| crystal | case | functional | remark | result |
|---|---|---|---|---|
| SiO2 on a Si(001) substrate (model #2) | Si dangling bond (backed by three Si, a centre of the Pb family) near the interface, 1.1 Å into the Si from interface 1 | TASK | one site in one model; one charge is only metastable; the same calculation in HSE06 failed its lab check | E_t − E_v (+1/0), Si -0.32 eV |
| silicon dangling bond with back bonds to two silicon atoms and one oxygen atom near the interface of HfO2/nitrided SiO2 on (001) silicon | 0.4 Å into the Si from interface 4, the lower (001) face of Si against SiO2 | HISS | one site in one model; one charge is only metastable; the same calculation in HSE06 failed its lab check | E_t − E_v (0/-1), Si 1.45 eV |